| Crystal | Case | Theory | Remark | Isotropic ²⁷Al HFCC [MHz] | b(²⁷Al) = (A<sub>∥</sub> − A<sub>iso</sub>)/2 [MHz] |
|---|---|---|---|---|---|
| w-aluminum nitride | Li–Si defect pair (LiAl–SiAl), charge 0, spin 1/2, about C1 symmetry, nucleus: Al with 4 N at 1.86 to 1.92 Å, 1.88 Å from the atom with the most spin | r2SCAN on HSE06 geometries | the isotropic part lacks core polarization | -27.3 | 0.92 |
| α-alumina | N–Cu defect pair (N<sub>O</sub>–Cu<sub>i</sub>), charge +2, spin 1, about C1 symmetry, nucleus: Al with 5 O at 1.81 to 2.03 Å, 1 N at 1.95 Å and 1 Cu at 2.26 Å, 2.26 Å from the atom with the most spin | r2SCAN on HSE06 geometries | the isotropic part lacks core polarization | -5.03 | 0.88 |